AlAu2GaS4 (I222)
functional: revTPSS
hole effective mass (harmonic mean over directions): 0.280 m0